Computed values

[PBE+D4] CsCNO [#62] (remark: doubtful: it includes the strain energy of another functional's geometry): ΔE_f = -1.00 eV per atom
[PET-OMat-S+D3(BJ) (machine-learned potential)] CsRbK2Se6 [Cm]: K_0 = 17 GPa
[PET-OMat-S (machine-learned potential)] Ni2PAsS2 [#4]: softest optical mode frequency at q = 0 (negative if unstable) = 121.0 cm-1
[rigid-ion Morse (force field)] TiGeO4 [#65], (0 1 0) surface, 9.8 Å film: E_surf = 1.77 J/m2
[r2SCAN] BST 50/50 (BaSrTi2O6) [#160], neutral oxygen-site vacancy (V_O) (5-fold site), 30-atom cell, from the pure elements: formation enthalpy = 5.79 eV
[PBEsol] SnMn3 [#194]: cell parameter a = 5.366 Å, lattice parameter c = 4.248 Å, theoretical density = 8.888 g/cm^3, nearest-neighbor distance averaged over all atoms = 2.494 Å, shortest interatomic contact = 2.429 Å
[PBE+D3(BJ)] NbSSe [#187]: cell parameter a = 3.358 Å, lattice parameter c = 11.82 Å
[PBE] TiZr2HfN4 [#160], oxygen substituting for nitrogen (O_N) (next to 3 Hf and 3 Ti), 1 in 16: energy of substitution = -1.50 eV
[PBEsol] ZnMgO2 [#8], copper substituting for zinc (Cu_Zn) (site 2 of 3), 1 in 9: total spin magnetic moment of the cell = 1 μ_B, maximum spin magnetic moment on a single atom = 0.574 μ_B
[LDA] Ti2N2O [Cmc21], (010) surface, 12.0 Å film: computed minimum vertical band gap = 2.018 eV
[r2SCAN] Ta3TiC3 [#160], niobium substituting for tantalum (Nb_Ta) (site 1 of 3), 1 in 12: energy of substitution = 0.05 eV
[r2SCAN] WSiC2 [#156], vanadium substituting for tungsten (site 2 of 2), 1 in 8 (remark: doubtful: the cells may differ in a second way, such as a distortion that only some of them made, so their differences needn't come from the stated change): mean density of states in a window of roughly ±0.4 eV centred on E_F = 0.342 states/eV per atom